- BaFe2Si2(101) [I4/mmm], slab thickness = 3.8 Å: HSE06 hybrid DFT (remark: doubtful) electron work function 4.62 eV
- ScHfZr6 [Amm2], hafnium-site titanium, site fraction 1/4: r2SCAN meta-GGA electronic DOS in a window of about ±0.4 eV centered on the Fermi energy 0.892 states/eV per atom